DFT results

## orthorhombic Gd$_{2}$LuTiO$_{5}$N in Cmc2$_{1}$
DFT (r2SCAN) results
energy above competing phases: 51 meV/atom

## monoclinic Pt$_{2}$GeAsS$_{2}$ in P2$_{1}$
DFT (r2SCAN) results
remark: with spin-orbit coupling
energy above competing phases: 58 meV/atom

## cubic Rb$_{17}$Na$_{6}$InAl$_{8}$F$_{48}$ in Fm-3m
DFT (r2SCAN) results
energy above competing phases: 26 meV/atom

## rhombohedral Zn$_{3}$IO$_{6}$ in R3
DFT (r2SCAN) results
energy above competing phases: 57 meV/atom

## Ti9Be4C9 in R-3m
DFT (r2SCAN) results
energy above competing phases: -14 meV/atom
cohesive energy: 6.55 eV/atom
states at Fermi level: 0.11 per eV per atom

## hexagonal ZrIrAs in P6$_{3}$mc
DFT (r2SCAN) results
energy above competing phases: 53 meV/atom

## orthorhombic ZrSn$_{3}$O$_{8}$ in P2$_{1}$2$_{1}$2
DFT (r2SCAN) results
energy above competing phases: 38 meV/atom

## triclinic Mg$_{11}$BeSnSi$_{11}$As$_{24}$ in P1
r2SCANh results
energy above competing phases: 22 meV/atom

## Ti4AlSnB3N in P-6m2
DFT (r2SCAN) results
energy above competing phases: 54 meV/atom
states at Fermi level: 0.33 per eV per atom

## orthorhombic Al$_{3}$SbTe$_{2}$Se in Pca2$_{1}$
r2SCAN+rVV10 results
remark: with spin-orbit coupling
energy above competing phases: 31 meV/atom

## tetragonal BaMgIr in P4/nmm
r2SCAN+rVV10 results
remark: with spin-orbit coupling
energy above competing phases: 77 meV/atom

## Mg10Cd4SnTe16 in Imm2
r2SCAN+rVV10 results
energy above competing phases: 29 meV/atom

## ilmenite-type CuVO$_{3}$ in R-3
r2SCAN+U results
energy above competing phases: 16 meV/atom

## tetragonal Tb$_{6}$Pt$_{4}$Sn$_{3}$ in I4/mcm
DFT (r2SCAN) results
energy above competing phases: 61 meV/atom

## Ba3PtV4(PO4)8 in P1
r2SCAN+U results
energy above competing phases: 32 meV/atom

## triclinic ordered K$_{1.2}$Li$_{0.8}$BaMgH$_{6}$ in P1
DFT (r2SCAN) results
energy above competing phases: 50 meV/atom

## U4N7 in Fd-3m
r2SCAN+rVV10 results
remark: with spin-orbit coupling
energy above competing phases: 52 meV/atom

## BaZnAl4Si2 in P4/mmm
DFT (r2SCAN) results
energy above competing phases: 38 meV/atom
states at Fermi level: 0.21 per eV per atom

## orthorhombic Mn$_{8}$Ge in Cmcm
DFT (r2SCAN) results
energy above competing phases: 30 meV/atom
states at Fermi level: 0.46 per eV per atom

## tetragonal V$_{3}$As$_{2}$O$_{9}$ in P4bm
r2SCAN+U results
energy above competing phases: 23 meV/atom

## trigonal Na$_{2}$Li$_{7}$Mg$_{3}$Au$_{6}$In$_{3}$Sn$_{3}$ in P3m1
r2SCAN+rVV10 results
energy above competing phases: 27 meV/atom
cohesive energy: 2.97 eV/atom
states at Fermi level: 0.25 per eV per atom

## La6Ce3N10 in C2/m
DFT (r2SCAN) results
energy above competing phases: 29 meV/atom

## La16TbIr15O48 in P1
r2SCANh results
energy above competing phases: 64 meV/atom

## triclinic Sc$_{7}$HfW$_{11}$SbO$_{48}$ in P1
DFT (r2SCAN) results
energy above competing phases: 32 meV/atom